compound	space group	system	theory	cell volume per atom [Å³/atom]
Cd₃Se₂Te	P3m1	-	hybrid DFT (HSE06)	31.0
ordered Sr₀.₅Ca₀.₅Br	R3̄m	+3% strain applied along the [11̄00] axis	PET-OMat-S (machine-learned potential)	43.5
MoNbAl2	P4/mmm	-	OFR2	15.7
YAuLi	Cm	-	DFT (r2SCAN)	20.6
HfTaRh₆	P4/mmm	-	DFT (r2SCAN)	14.7
WAs2	C2/m	+3% uniaxial strain along [010]	hybrid DFT (HSE06)	17.0
AcCuF₆	C2/m	at 7.5 gigapascals	hybrid DFT (HSE06)	12.0
Sr₄ZnIn	P4/mmm	-	r²SCAN+SOC	39.1
Y₄AsTe₃	Cmmm	-	PET-OMAD-S (machine-learned potential)	27.0
RhCu	P4mm	-	vdW-DF	13.8
Ta2Nb4CN2	C2	-	SevenNet-0 (machine-learned potential)	13.9
GaAl₄P₂As₃	I4̄m2	+1.5% strain applied along the [110] axis	DFT-LDA	21.4